Simulation summary

1. SnBiTe₃ (R3̄): PET-OMat-S+D3(BJ) (machine-learned potential) lowest zone-centre optic mode frequency (negative when imaginary) 26.22 cm-1